First-principles data

DD-PBE0 gives interstitial O in amorphous InGaZnO4 of low density (4.75 g/cm³) (at a site where it rests at charge 0 as a peroxide ion, with O bonded to Zn at 1.95 Å, In at 2.15 Å, and O bonded to Zn at 2.12 Å, In at 2.29 Å, In at 2.31 Å) (remark: a learned potential made the glass; not checked against measurements, and a related check on crystals missed; a single hole may be bound too weakly; one site in one model) an effective correlation energy U of -0.18 eV.